Simulation summary

At the GGA-PBEsol level, V4NiB4 (Immm) shows a mean atomic volume of 9.1 A^3/atom.
At the r²SCAN level, CoS (F-43m) shows a site magnetic moment (max.) of 2.15 Bohr magnetons, a magnetization of 0.00 T and an energetic preference for ferromagnetism over the lowest-lying alternative ordering of -207 meV per magnetic atom.
At the r²SCAN, from the optical spectrum level, CaNd3Sc4Te8 (P-3m1) shows a Drude plasma energy ħω_p of 2.23 eV.
According to at 0 K, r²SCAN+D4, SeS (P3221) has a largest clamped electro-optic coefficient of 10.33 pm/V, a max. n³r^S of 127.7 pm/V and a maximum clamped electro-optic figure of merit n³r/ε (ε along the field) of 22.89 pm/V.
At the PBEsol, at 300 K with vibrations level, MnNiAl2 (P4/mmm) shows an atomic volume at 300 K with phonon contributions (PBEsol) of 12.31 A^3/atom.
According to r²SCAN, LuSc2Pt3 (Cmmm) has a bulk elastic modulus of 145 GPa.
According to r²SCAN, Mg3MoN4 (I-42m) (temperature: 300) has a maximum directional lattice thermal conductivity at 300 K from the Boltzmann transport equation with r2SCAN of 43.03 W/m-K, an average LTC at 300 K excluding isotope scattering, from r2SCAN Boltzmann transport calculations of 46.23 W/m-K, a four-phonon scattering rate of heat-carrying phonons normalized to their total rate at 300 K (Boltzmann equation, r2SCAN functional) of 2.2 %, a phonon mean free path at 50% cumulative lattice thermal conductivity at 300 K (BTE, r2SCAN) of 114.2 nm, a BTE-calculated LTC along the a axis at 300 K using r2SCAN of 43.03 W/m-K and a κ_ph(300 K) parallel to b from the Peierls–Boltzmann equation at the r²SCAN level of 43.03 W/m-K.
At the r²SCAN+U level, KCoMn2O6 (Cmcm) shows a density of 3.77 g/cm³ and an energy above the convex hull of competing phases of -52 meV per atom.
At the r²SCAN level, Be2SnGeP4 (I-42m) shows a net spin moment of 0.00 μ_B/atom.
At the HSE level, CuGaSi2As4 (I-42m) shows a calculated smallest valence-to-conduction band separation at the same k-point of 0.77 eV.
At the Boltzmann equation in r²SCAN+rVV10 level, NaAlTe3 (Pnma) (temperature: 300) shows a Tr(κ_L)/3 at 300 K from DFT (r2SCAN) and the Boltzmann transport equation of 1.17 W/m-K, a r2SCAN BTE phonon thermal conductivity κ_ph in the direction of poorest heat conduction at 300 K of 0.70 W/m-K, a lattice thermal conductivity anisotropy ratio κ_max/κ_min at 300 K (BTE, r2SCAN) of 2.27, an average phonon linewidth-to-frequency ratio at 300 K from the Boltzmann transport equation with r2SCAN of 3.46 % and an off-diagonal share of the lattice thermal conductivity at 300 K from r2SCAN Boltzmann transport of 8.48 %.
According to strained cells' stresses (r²SCAN), beta-ZrI2 (temperature: 900, bands: hse06, carriers: holes, doping: 19) has a longitudinal modulus M passed to AMSET of 32 GPa.
According to HSEsol, Ag3HgPO4 (P2) has a calculated smallest valence-to-conduction band separation at the same k-point of 0.75 eV, a density of 8.00 g/cm³ and an energy above the convex hull of competing phases of 56 meV per atom.
At the r²SCAN+U level, Tl2NiMnO6 (R3) shows a net spin moment of 0.50 μ_B/atom.
According to GW (G₀W₀@r²SCAN), RuBeSi (Fdd2) (start: r²SCAN) has a calculated bandgap energy of 1.19 eV.
According to r²SCAN+rVV10, the (221) surface of La4O (Pm-3m) has a surface energy γ of 0.98 J m⁻².
According to r²SCAN, SrIn4O6 (Cmcm) has a 633 nm reflectivity contrast between light polarizations of 12 points, a mean imaginary relative permittivity ε″ due to interband transitions in the 800–2500 nm range of 4.8, an average C_abs/V of a small sphere in water (λ = 700–1350 nm) of 18.2 μm² per μm³ and an average C_abs/V of a small sphere in water (λ = 400–700 nm) of 14.8 μm² per μm³.
At the r²SCAN level, V3C8O6 (P-31m) shows a ΔE_f of -1.29 eV/atom.
According to r²SCAN, YCuZnAs2 (P3m1) has a calculated bandgap energy of 0.21 eV.
At the r²SCAN, from the optical spectrum level, Ca3YO4 (C2/m) shows a Drude plasma energy ħω_p of 4.02 eV.
According to HSE, Tl2O (R-3m) has a calculated smallest valence-to-conduction band separation at the same k-point of 1.13 eV.
At the r²SCANh level, Cu2CdTiTe4 (I-42m) shows a calculated smallest valence-to-conduction band separation at the same k-point of 1.25 eV, a calculated E_gap with SO coupling of 0.97 eV, a density of 5.72 g/cm³ and an energy above the convex hull of competing phases of 114 meV per atom.
At the r²SCAN level, TiRu3O8 (P21/c) shows a calculated bandgap energy of 0.16 eV.
According to r²SCAN, VS (Pmmn) has a ΔE_f of -1.21 eV/atom. As measured, VS (phase not stated) has a formation enthalpy of -45 kcal/mol, or -0.976 eV/atom (298 K).
At the HSE06+D3 level, AgZn2AlS4 (Pmn21) shows a calculated bandgap energy of 3.41 eV.
According to HSEsol, La2YTa2NbO12 (C2/c) has a ΔE_f of -3.40 eV/atom.
According to r²SCAN, Hf2CPo (P63/mmc) has a ΔE_f of -0.70 eV/atom.
At the r²SCAN level, MgSi7C7 (P3m1) shows a ΔE_f of -0.25 eV/atom.
At the GGA-PBEsol level, Rh3Ge2 (P-3m1) shows a density of 10.20 g/cm³, an energy above the convex hull of competing phases of 18 meV per atom and a N(E_F) of 0.28 per eV per atom.
According to HSE, Li3LaTi2Ta2O12 (Pn-3) has a high-frequency dielectric constant of 4.96, a minimum optical phonon frequency at q = 0 of 35 cm⁻¹ and a highest Γ-point phonon frequency including LO–TO splitting of 879 cm⁻¹.
At the G₀W₀@r²SCAN level, Ta2CN (P4/mmm) shows a G0W0 electron lifetime at 2 eV of 8.6 fs, a hot-electron inelastic mean free path at 2 eV calculated with G0W0 of 5.6 nm, a hot-electron inelastic mean free path at 5 eV calculated with G0W0 of 1.8 nm, a hot-hole lifetime at 2 eV (G0W0) of 8.6 fs and a hole λ_inel (2 eV, G₀W₀) of 7.5 nm.
According to strained cells' stresses (r²SCAN), TlBiTe2 (R3m) (temperature: 300, bands: hse06, carriers: holes, doping: 19) has a longitudinal modulus M passed to AMSET of 48 GPa.